According to SevenNet-l3i5 (machine-learned potential), Au2Pd2SnSb [I4mm, No. 107] (remark: without LO-TO splitting) has a highest phonon wavenumber at q = 0 (without LO–TO splitting) of 147 cm^-1. According to PET-OMat-S (machine-learned potential), NaSbTe2 [P4mm] (remark: without LO-TO splitting) has a highest phonon wavenumber at q = 0 (without LO–TO splitting) of 176 cm^-1. At the PET-OMat-S (machine-learned potential) level, PdNiIn2 [P4/mmm] (remark: without LO-TO splitting) shows a highest phonon wavenumber at q = 0 (without LO–TO splitting) of 158 cm^-1. According to HISS, MnSTe [F-43m] (remark: without LO-TO splitting) has a highest phonon wavenumber at q = 0 (without LO–TO splitting) of 519 cm^-1.